Y2Pt3AgAl4 (space group P-4m2, no. 115)
functional: DFT (r2SCAN)
interband ε2 (0.5 eV): 103
interband ε2 (0.75 eV): 54
interband ε2 (1 eV): 36
interband ε2 (1.25 eV): 24
interband ε2 (1.5 eV): 19
interband ε2 (2 eV): 12

Sc2AuZn16 (space group R3m, no. 160)
functional: DFT (r2SCAN)
interband ε2 (0.5 eV): 134
interband ε2 (0.75 eV): 67
interband ε2 (1 eV): 39
interband ε2 (1.25 eV): 27
interband ε2 (1.5 eV): 23
interband ε2 (2 eV): 23

SrIrZnSn (space group R3m, no. 160)
functional: DFT (r2SCAN)
interband ε2 (3 eV): 4.9
interband ε2 (5 eV): 5.7

Sr2LaAl9 (space group R-3m, no. 166)
functional: DFT (r2SCAN)
interband ε2 (0.5 eV): 98
interband ε2 (0.75 eV): 72
interband ε2 (1 eV): 58
interband ε2 (1.25 eV): 43
interband ε2 (1.5 eV): 36
interband ε2 (2 eV): 26

Pt8Ga2Sb (space group C2/m, no. 12)
functional: DFT (r2SCAN)
interband ε2 (0.5 eV): 79
interband ε2 (0.75 eV): 51
interband ε2 (1 eV): 37
interband ε2 (1.25 eV): 32
interband ε2 (1.5 eV): 27
interband ε2 (2 eV): 20

Ca6As3O2 (space group I4/mmm, no. 139)
functional: DFT (r2SCAN)
interband ε2 (3 eV): 1.7
interband ε2 (5 eV): 6.1

Pd4PtBi2 (space group C2/m, no. 12)
functional: DFT (r2SCAN)
interband ε2 (0.5 eV): 83
interband ε2 (0.75 eV): 63
interband ε2 (1 eV): 44
interband ε2 (1.25 eV): 31
interband ε2 (1.5 eV): 24
interband ε2 (2 eV): 20

CoPd6Cu (space group P4/mmm, no. 123)
functional: DFT (r2SCAN)
interband ε2 (0.5 eV): 64
interband ε2 (0.75 eV): 44
interband ε2 (1 eV): 45
interband ε2 (1.25 eV): 41
interband ε2 (1.5 eV): 33
interband ε2 (2 eV): 20